Simulation summary

| Compound | Symmetry | Case | Functional | Remark | ΔEf [eV atom⁻¹] |
|---|---|---|---|---|---|
| CdHg2Zn3Se6 | P3m1 | - | PET-MAD-S 1.6+D3(BJ) (machine-learned potential) | - | -0.6 |
| Zn2SnGeBi4 | I-4 | - | optB86b-vdW | doubtful: it includes the strain energy of another functional's geometry | 0.1 |
| Ru₂CaS₂O₄ | C2, #5 | - | MACE-MPA-0 (machine-learned potential) | doubtful: it relaxed to a cell whose proportions differ from the given one's by over 8% | -1.2 |
| AlScCu₂O₄ | R3̄m, #166 | (1+1) SL | r²SCAN | - | -2.4 |
| Cd₃MgSTe₃ | Pm, #6 | - | optB88-vdW | - | -0.6 |
| W₄TaTi | Cmmm, #65 | - | HSE | - | -0.1 |
| Cd₂ZnBeSe₄ | P4̄2m, #111 | - | DFT-LDA | doubtful: it includes the strain energy of another functional's geometry | -0.6 |
| InGa₃AsSb₂P | Pm, #6 | - | DFT-LDA | - | -0.2 |